Formula, Case, Theory, Remark, Isotropic component of the aluminum-27 hyperfine interaction [MHz], ²⁷Al anisotropic hyperfine constant b (A∥ = a + 2b) [MHz]
aluminum nitride, "Si_{N} center, charge 0, spin 1/2, about C1 symmetry, nucleus: Al with 4 N at 1.87 to 1.90 Å, 4.84 Å from the atom with the most spin, mean of 2 alike", PBEsol on HSE06 geometries, "rough, as it's sensitive to the k-mesh; the isotropic part lacks core polarization", 6.36, 1.93
α-alumina, "Feᵢ center, charge +1, spin 3/2, about Ci symmetry, nucleus: Al with 6 O at 1.84 to 1.97 Å, 3.68 Å from the atom with the most spin, mean of 2 alike", DD-PBE0 on HSE06 geometries, the isotropic part lacks core polarization, 1.35, 0.46